Relaxed structures from a DFT study of an ordered monolayer of the silanetriol C10H7F17O3Si (O-H* + R-Si(OH)3 → O-Si(OH)2R* + H2O, R = 1H,1H,2H,2H-perfluorodecyl) on Si(111), with one OH on each top Si atom

They can include metastable forms, forms that only their symmetry keeps from distorting, and reference structures, such as a clean host or a free molecule. Many lattices were held, and may come from another functional. Learned potentials proposed many of the starting structures, and made any amorphous part.

A slab (14 H, 7 O and 42 Si atoms), relaxed in rev-vdW-DF2 with the first 21 atoms held:
63
Lattice="-9.6092 9.9862 0 -5.7655 -3.3287 0 0 0 48" pbc="T T F"
H -3.844 -2.219 1
H -9.609 1.11 1
H -5.766 1.11 1
H -1.922 1.11 1
H -11.531 4.439 1
H -7.688 4.439 1
H -9.609 7.768 1
Si -3.844 -2.219 2.495
Si -9.609 1.11 2.495
Si -5.766 1.11 2.495
Si -1.922 1.11 2.495
Si -11.531 4.438 2.495
Si -7.687 4.438 2.495
Si -9.609 7.767 2.495
Si -7.687 0 3.28
Si -3.844 0 3.28
Si 0 0 3.28
Si -9.609 3.329 3.28
Si -5.766 3.329 3.28
Si -11.531 6.657 3.28
Si -7.687 6.657 3.28
Si -5.763 -3.327 5.636
Si -7.683 0.001 5.635
Si -3.84 0 5.636
Si -9.605 3.33 5.636
Si -5.762 3.33 5.636
Si -11.524 6.661 5.636
Si -7.681 6.656 5.635
Si -5.764 -1.107 6.432
Si -1.921 -1.107 6.434
Si -7.686 2.221 6.429
Si -3.842 2.222 6.426
Si -13.45 5.55 6.419
Si -9.606 5.55 6.429
Si -5.762 5.55 6.433
Si -5.76 -1.137 8.794
Si -7.685 2.188 8.79
Si -3.839 2.191 8.785
Si -13.445 5.518 8.777
Si -9.602 5.519 8.791
Si -5.762 5.521 8.796
Si -11.522 8.849 8.798
Si -9.607 1.074 9.571
Si -5.762 1.079 9.569
Si -1.922 1.078 9.572
Si -11.529 4.408 9.57
Si -7.683 4.401 9.571
Si -13.449 7.729 9.568
Si -9.599 7.732 9.568
O -9.601 0.931 11.254
O -5.753 0.957 11.253
O -1.925 0.953 11.256
O -11.537 4.292 11.254
O -7.682 4.265 11.254
O -13.444 7.578 11.251
O -9.587 7.601 11.252
H -3.812 -1.569 11.75
H -5.73 1.805 11.737
H -1.905 1.799 11.743
H -11.562 5.141 11.735
H -7.721 5.107 11.748
H -9.541 8.445 11.74
H -9.595 1.771 11.752
